Simulation summary

Cu2MgSiSeS3 in Cm, P substitutional on Si
functional: HSE06
remark: further charges may be stable
charge-state transition level (-/+) referenced to the VBM: 1.61 eV
charge-state transition level (-/+) under the CBM: 1.07 eV
charge-state transition level (2-/-) referenced to the VBM: 2.49 eV
charge-state transition level (2-/-) under the CBM: 0.20 eV
charge-state transition level (3-/2-) referenced to the VBM: 2.51 eV
charge-state transition level (3-/2-) under the CBM: 0.18 eV